Simulation summary

Q: What does PBEsol ΔSCF on r2SCAN+rVV10 geometries give for a surface O atom (bonded to 3 Ru, and to Mg of the adsorbate; 0.1 Å above the adsorbate-free surface's top heavy atom) beside intact adsorbed MgCp2 on Ru(0001)-(2×2) with 0.25 ML of O in hcp sites (areal coverage of 0.99 per square nanometer) (remark: its lab check passed, but had no case like this; partly dissociated, with a bond stretched by over 18%)?
A: The core-level O 1s binding energy (from the Fermi level, calibrated to one measured line) is 530.72 eV.

Task: estimate the r²SCAN result for an In atom (bonded to 5 O; 3.27 Å from the defect) at an O vacancy (charge 0; the missing O was bonded to 2 In and 2 Ga; nearest metals Ga at 1.7 Å, In at 1.8 Å, In at 2.4 Å, Ga at 2.5 Å and In at 3.3 Å) in InGaZnO<sub>4</sub> (amorphous, low density, 5.53 g/cm³) (remark: not checked against measurements; a learned potential made the glass; with the core hole its sign may differ).
Answer: initial-state In 1s binding-energy shift (relative to its element's mean in the defect-free film) -0.01 eV and initial-state In 1s binding-energy shift (relative to the same atom without the defect) 0.05 eV